We ran optPBE-vdW on Bi4GeSTe6 (#164) and found that its hole mass (harmonic mean over directions) is 0.205 m_e. When H2Sr2Te (#139) is calculated with r²SCAN, the hole mass (harmonic mean over directions) is 0.641 m_e. We ran r2SCAN+D3(BJ)-ATM on sodium hexafluorohafnate (#189) (remark: doubtful) and found that its hole mass (harmonic mean over directions) is 5.284 m_e. We ran v2-sregTM on Li2NaO4Ta (#12) (remark: doubtful) and found that its hole mass (harmonic mean over directions) is 1.247 m_e. We ran rVV10 on BrCaSeTl (#160) and found that its hole mass (harmonic mean over directions) is 0.497 m_e. When CdH6IrLi (#216) is calculated with LDA (VWN), the hole mass (harmonic mean over directions) is 0.640 m_e. When Hg2S4SeZn3 (#160) is calculated with mBEEF (remark: doubtful: the gap is so narrow that the bands may be inverted), the hole mass (harmonic mean over directions) is 0.259 m_e. When Na2PSe4Tl (#121) is calculated with AM05, the hole mass (harmonic mean over directions) is 1.231 m_e. We ran HLE17 on N2O2Pt (#166) (remark: doubtful) and found that its hole mass (harmonic mean over directions) is 6.019 m_e. We ran vdW-DF-C09 on GePt2SiTi2 (#115) and found that its hole mass (harmonic mean over directions) is 0.700 m_e. We ran TASK on AlAsGa2S3 (#8) and found that its hole mass (harmonic mean over directions) is 0.582 m_e. We ran r²SCAN on B2SrTe4 (#66) (remark: doubtful) and found that its hole mass (harmonic mean over directions) is 0.450 m_e. When Al2SiS (I-42d) is calculated with mBEEF, the hole mass (harmonic mean over directions) is 0.630 m_e. We ran r²SCAN on Ca4AsBiO (I4mm) and found that its hole mass (harmonic mean over directions) is 0.305 m_e. When Na2AcLuSe4 (P2/m) is calculated with GGA-PBEsol, the hole mass (harmonic mean over directions) is 0.467 m_e, the shear modulus (Hill average) is 22.76 GPa, the Young's modulus (Hill average) is 56.78 GPa, the Poisson's ratio (Hill average) is 0.247 and the longitudinal speed of sound in a polycrystal is 3.393 km/s. When La2Mn2O3Te2 (#71) is calculated with TASK (remark: doubtful), the hole mass (harmonic mean over directions) is 1.062 m_e.